Relaxed structures from a DFT study of C on N's site next to a vacancy of N in BN (P63/mmc); at the measured lattice

They can include metastable forms, forms that only their symmetry keeps from distorting, and reference structures, such as a clean host or a free molecule. Many lattices were held, and may come from another functional. Learned potentials proposed many of the starting structures, and made any amorphous part.

A supercell with the defect (84 B, 1 C and 82 N atoms, charge +1, net moment 1 μB), relaxed in HSE06:
167
Lattice="-8.764 6.5056 -6.661 -8.764 6.5056 6.661 8.764 6.5056 -6.661" pbc="T T T"
B -1.287 12.326 -11.657
N -1.267 13.737 -11.658
N 0.001 10.118 -8.353
B 0.001 11.564 -8.351
N -1.251 12.287 -8.357
B -6.259 9.396 -8.317
B -3.756 9.395 -8.328
B -1.252 9.395 -8.338
B 1.254 9.395 -8.342
B 3.758 9.395 -8.335
N -5.007 10.118 -8.325
N -2.503 10.118 -8.341
N 2.505 10.118 -8.348
B -5.007 11.564 -8.327
B -2.504 11.564 -8.339
N -6.259 12.287 -8.322
N -3.754 12.287 -8.336
B -6.258 13.733 -8.321
B -3.755 13.733 -8.33
B -1.251 13.734 -8.342
N -5.006 14.455 -8.323
N -2.502 14.455 -8.337
B -5.006 15.901 -8.318
N -6.259 16.624 -8.306
N -6.28 5.027 -4.996
N -3.76 5.069 -4.996
N -1.246 5.075 -4.996
N 1.262 5.079 -4.996
N 3.771 5.08 -4.996
N 6.291 5.075 -4.997
B -7.533 5.67 -4.995
B -5.004 5.793 -4.996
B -2.497 5.796 -4.995
B 0.008 5.8 -4.996
B 2.51 5.804 -4.996
B 5.007 5.809 -4.997
C -7.547 7.18 -4.995
N -4.983 7.235 -4.997
N -2.488 7.24 -4.996
N 0.01 7.245 -4.996
N 2.508 7.248 -4.997
N 5.003 7.246 -4.997
B -8.813 8 -4.995
B -6.216 7.963 -4.996
B -3.731 7.964 -4.996
B -1.239 7.967 -4.996
B 1.257 7.972 -4.996
B 3.749 7.976 -4.997
B 6.233 7.975 -4.997
N -8.782 9.425 -4.995
N -6.247 9.405 -4.997
N -3.745 9.409 -4.996
N -1.242 9.412 -4.996
N 1.26 9.417 -4.997
N 3.76 9.42 -4.997
B -7.507 10.13 -4.995
B -4.994 10.134 -4.996
B -2.492 10.134 -4.996
B 0.008 10.139 -4.997
B 2.508 10.143 -4.997
B -10.027 10.154 -4.995
N -10.016 11.594 -4.995
N -7.508 11.574 -4.995
N -5 11.579 -4.996
N -2.493 11.578 -4.997
N 0.01 11.584 -4.997
B -8.759 12.302 -4.995
B -6.253 12.297 -4.996
B -3.744 12.297 -4.997
B -1.242 12.304 -4.997
N -6.256 13.747 -4.996
N -3.744 13.742 -4.997
N -8.755 13.755 -4.995
N -1.241 13.75 -4.997
B -9.995 14.487 -4.995
B -7.507 14.465 -4.995
B -4.994 14.453 -4.997
B -2.493 14.469 -4.997
N -7.511 15.931 -4.996
N -4.993 15.898 -4.997
N -9.978 15.964 -4.996
B -6.23 16.597 -4.996
B -8.734 16.664 -4.996
B -2.502 2.891 -1.664
B 0.001 2.892 -1.655
N -3.755 3.613 -1.672
N -1.251 3.613 -1.659
N 1.253 3.613 -1.654
B -6.257 5.058 -1.687
B -3.754 5.059 -1.673
B -1.251 5.059 -1.662
B 1.253 5.059 -1.659
N -7.511 5.781 -1.702
N -5.007 5.781 -1.684
N -2.503 5.782 -1.666
N 0.001 5.782 -1.658
B -7.51 7.229 -1.688
B -5.007 7.228 -1.677
B -2.503 7.227 -1.665
B 0.001 7.227 -1.659
N -6.259 7.95 -1.681
N -8.763 7.95 -1.686
N -3.755 7.95 -1.667
N -1.251 7.95 -1.656
N 1.254 7.95 -1.654
B -11.266 9.396 -1.667
B -8.763 9.397 -1.674
B -6.259 9.396 -1.673
B -3.756 9.395 -1.663
B -1.251 9.395 -1.654
B 1.254 9.395 -1.651
N -12.519 10.118 -1.659
N -10.015 10.119 -1.67
N -7.511 10.118 -1.674
N -5.007 10.118 -1.665
N -2.503 10.118 -1.651
B -12.518 11.564 -1.657
B -10.015 11.565 -1.666
B -7.511 11.565 -1.669
B -5.007 11.564 -1.665
B -2.504 11.564 -1.653
N -11.267 12.287 -1.662
N -8.763 12.287 -1.669
N -6.258 12.287 -1.668
N -3.754 12.287 -1.656
B -13.771 13.733 -1.654
B -11.267 13.733 -1.664
B -8.763 13.732 -1.67
B -6.258 13.732 -1.67
B -3.755 13.733 -1.663
B -1.251 13.734 -1.651
N -12.519 14.456 -1.662
N -10.015 14.456 -1.673
N -7.51 14.456 -1.676
N -5.006 14.455 -1.669
N -2.502 14.456 -1.656
N 0.001 10.118 -1.641
B -15.022 11.564 -1.646
B 0.001 11.564 -1.644
N -13.771 12.287 -1.647
N -1.251 12.287 -1.637
N -15.023 14.456 -1.649
N -2.506 2.909 1.665
B -3.758 3.641 1.665
N -6.251 5.083 1.664
N -3.747 5.088 1.665
B -7.503 5.804 1.665
B -5.001 5.807 1.665
B -2.498 5.815 1.665
N -7.5 7.25 1.665
N -4.994 7.254 1.665
N -2.485 7.267 1.665
B -8.753 7.97 1.665
B -6.249 7.973 1.665
B -3.745 7.974 1.665
N -11.258 9.41 1.665
N -8.753 9.415 1.665
N -6.246 9.419 1.665
N -3.737 9.423 1.665
B -12.506 10.127 1.665
B -10.005 10.135 1.665
B -7.501 10.139 1.665
B -4.998 10.141 1.665
B -2.495 10.133 1.665
N -7.511 5.781 5.029
B -7.51 7.229 5.017
N -8.763 7.95 5.016
